Simulation summary

1. Al5Ga2As5Sb2 (space group R3m): PET-OMat-S (machine-learned potential) shear modulus (Hill average) 36.06 GPa, Young's modulus (Hill average) 90.06 GPa, elastic constant C11 113.5 GPa, elastic constant C12 36.49 GPa, elastic constant C13 28.64 GPa, elastic constant C33 122.9 GPa